Within ωB97M-V/SMD//B3LYP-D4 with no outer waters, [HfF(H2O)7]³⁺(aq) (triangular dodecahedral, 2S+1 = 1) is found to have a Hf-F bond order (Wiberg) of 0.74, a smallest Wiberg bond order among the Hf–OH2 bonds of 0.34 and a largest Wiberg index between hafnium and any aqua ligand of 0.42.